monoclinic Y<sub>2</sub>Ni<sub>2</sub>O<sub>5</sub> (P2/m) by r²SCAN+U → volume 11.7 Å³/atom
GeTaN3 (P61) by DFT-r2SCAN → volume 14.8 Å³/atom
monoclinic Al<sub>2</sub>HfSe<sub>5</sub> (P2<sub>1</sub>/m) by r²SCAN+rVV10 → volume 24.0 Å³/atom
triclinic CuInAlTe<sub>4</sub> (P1) by r²SCAN+rVV10 → volume 30.8 Å³/atom
monoclinic BaBiVO<sub>5</sub> (Cm) by r²SCAN+rVV10 → volume 15.8 Å³/atom
CaCo3Cu5 (P3m1) by DFT-r2SCAN → volume 13.4 Å³/atom
CaIn2O2 (P-3m1) by DFT-r2SCAN → volume 17.9 Å³/atom
YPtB (Pbca) by DFT-r2SCAN → volume 17.8 Å³/atom